DFT-PBEsol gives Zn₂SnO₄ (Pbam) (on the lattice of Cd2SnO4) a calculated band gap Eg of 0.0 eV. PW91 gives In₂ScAlO₆ (P4/mmm) (on the lattice of La2ScAlO6) a calculated band gap Eg of 0.0 eV. DFT-r2SCAN predicts that orthorhombic CaBr₂ has a calculated band gap Eg of 5.2 eV. DFT-PBE predicts that WTaO₄ (I4̄m2) (at 12 GPa, started as I-4m2) has a calculated band gap Eg of 0.0 eV.